Simulation summary

ScGa3N4 (space group Cm), interstitial N by HSE → zero phonon line (electron capture at charge +1) 1.83 eV, relaxation energy (electron capture at charge +1) 1.19 eV
Ag₂ScInO₄ (space group P3̄m1, #164), Sc vacancy (V_{Sc}), in equilibrium with the phases into which the crystal would decompose by r²SCAN with HSE06 band edges (remark: further charges may be stable) → formation energy with Fermi level in mid gap 4.51 eV
C₇H₆AgF₃N₄O₃S (space group P2₁, #4), (101) surface plane, outermost layer H, subsurface F (out of CNHF), CNH (out of CNHF) and 2 C by r²SCAN+rVV10 → surface energy 0.3 J/m²
Ca₆SnO₈ (space group Fm3̄m, #225), Cl-for-O substitution (Cl_{O}), site 24e at 0.22 0 0 by HSE → transition level above valence band (+1/-1) 3.89 eV, transition level below conduction band (+1/-1) 1.01 eV
Hg₂Cd₂ZnSe₅ (space group I4̄m2, #119), Se vacancy (V_{Se}), site 2c at 0 0.5 0.25 by r²SCAN+rVV10 with HSE06 band edges → transition level above valence band (+2/0) 0.41 eV, transition level below conduction band (+2/0) 0.37 eV
titanium orthosilicate (space group F4̄3m, #216), O self-interstitial (Oᵢ), in the growth that favours it most by r²SCAN with HSE06 band edges → formation energy with Fermi level at valence band top (charge +1) 1.54 eV, formation energy with Fermi level at valence band top (charge 0) 2.55 eV, formation energy with Fermi level at valence band top (charge -1) 5.91 eV, formation energy with Fermi level at valence band top (charge -2) 9.91 eV
α-beryllium iodide (space group Ibam, #72), F-for-I substitution (F_{I}), in equilibrium with the phases into which the crystal would decompose by r²SCAN+rVV10 with HSE06 band edges → formation energy with Fermi level in mid gap 0.59 eV
K₃(CO₃)F (space group R3̄c, #167), O vacancy (V_{O}), in the growth that favours it most by r²SCAN with HSE06 band edges (remark: further charges may be stable) → formation energy with Fermi level in mid gap 1.09 eV